DFT results

Crystal & Space group & Case & Method & Remark & Result & experiment \\
\hline
CuHfRbS$_{2}$Se & No. 63 & - & r²SCAN & - & formation energy per atom -1.4 eV per atom & - \\
HfOs$_{4}$Si$_{2}$Zr & No. 123 & - & r²SCAN & - & elastic shear modulus 114 GPa; elastic modulus 299 GPa & - \\
CaO (calcium oxide) & - & - & r2SCAN+rVV10 & - & formation energy per atom -3.3 eV per atom & formation enthalpy = -635.5 kJ/mol, or -3.293 eV/atom (cubic, 293 K) \\
GeO$_{6}$Sn$_{3}$ & No. 146 & - & r²SCAN & - & net magnetic moment μ 0.0 μB/atom & - \\
HfPd$_{2}$Sc$_{2}$Sn & No. 141 & - & r²SCAN & - & formation energy per atom -0.7 eV per atom & - \\
Al$_{12}$As$_{4}$CsRh$_{16}$ & No. 123 & - & r²SCAN & - & surface energy of the most stable facet and termination 0.12 J/m²; work function Φ for the most stable facet and termination 1.31 eV & - \\
Ag$_{3}$CaLa & No. 63 & (010) surface plane & r²SCAN & - & electron work function 2.9 eV & - \\
TaNi & R-3m & - & r²SCAN & - & formation energy per atom -0.3 eV per atom & - \\
Be9Sc2N8 & P63/mmc & neutral N vacancy, N-rich & r²SCAN & - & formation enthalpy 4.1 eV & - \\
hcp silver & - & (20$\bar{2}$1) surface plane & r²SCAN & - & surface energy per unit area 1.0 J/m² & Ag (Fm-3m): mean surface energy = 1.14 J/m² (crystal-vapor) \\
NbSbSi & No. 129 & (100) surface plane, slab: large & RPBE & - & adsorption energy of atomic oxygen at the GGA-RPBE level -0.91 eV & - \\
La$_{3}$O$_{6}$Y & No. 148 & - & the study of doping limits (r2SCAN, against HSE06's band edges) & - & n-type doping limit below the CBM 0.13 eV; p-type dopability limit above the valence band edge 0.76 eV & - \\
CdO$_{6}$Sb$_{2}$ & No. 150 & (10$\bar{1}$2) surface plane & r²SCAN & may be polar & surface energy per unit area 1.3 J/m² & - \\
AsSTa$_{8}$ & No. 12 & - & r²SCAN & - & formation energy per atom -0.3 eV per atom & - \\
F$_{2}$GaH$_{2}$N & No. 9 & - & derived from HSE06, and from the study of self-trapping (r2SCAN, with the carrier's self-interaction removed), with any spin-orbit correction & - & calculated band gap (including any spin-orbit correction) minus the self-trapped hole level depth 1.68 eV & - \\
TeS$_{2}$ (tellurium disulfide) & No. 61 & - & rev-vdW-DF2 & - & volume per atom 28 Å^3/atom & - \\
As$_{2}$BaIr & No. 63 & - & r²SCAN & - & net magnetic moment μ 0.0 μB/atom & - \\
Ga$_{2}$Hf$_{6}$N$_{5}$Y$_{4}$ & No. 12 & - & PBEsol & - & elastic shear modulus 93 GPa; elastic modulus 230 GPa & - \\
C49 hafnium digermanide & - & (010) surface plane & r²SCAN & - & electron work function 4.3 eV & - \\
Cu$_{2}$Rb$_{2}$STe & No. 11 & $\mathrm{Ni_{Cu}}$ & the study of a defect (r2SCAN, against HSE06's band edges) & - & formation energy of the defect with the Fermi level at mid-gap, under growth conditions that favour it 0.77 eV & - \\
AsLiMg$_{7}$O$_{32}$V$_{15}$ & No. 1 & - & r2SCAN+U & - & net magnetic moment μ 0.0 μB/atom & - \\
Fe$_{3}$Zr & No. 166 & (02$\bar{2}$1) surface plane & r²SCAN & - & surface energy per unit area 2.3 J/m² & - \\
(CH$_{4}$)(S$_{8}$) & No. 85 & - & HSE06 & - & calculated band gap 3.3 eV & - \\
Ca$_{2}$O$_{10}$PbSi$_{2}$Sn & No. 2 & - & r²SCAN & - & formation energy per atom -2.6 eV per atom & - \\